First-principles data

Calculations on InGa3As4 (space group P-43m) with WC yield a ΔEf of -0.28 eV/atom.
With PET-OMat-S (machine-learned potential), we obtain for Li2GeTe3 (space group Imm2) a ΔEf of -0.52 eV/atom.
Calculations on MnHfF6 (space group R-3) with r2SCAN meta-GGA yield a ΔEf of -3.63 eV/atom.
Calculations on Na2V2Br5Cl (space group Amm2) with r2SCAN+rVV10 (remark: not the ground state) yield a ΔEf of -1.56 eV/atom.
With BLYP, we obtain for CaLaNi (space group I4mm) a ΔEf of -0.17 eV/atom.
Calculations on LaCuAlSi2 (space group I-4m2) with r2SCAN+SOC yield a ΔEf of -0.51 eV/atom.
Calculations on NaLuTe2 (space group R-3m) with DFT (PBEsol) yield a ΔEf of -1.24 eV/atom.
Calculations on RbKNb2O6 (space group I4mm) with r2SCAN+rVV10 yield a ΔEf of -2.79 eV/atom.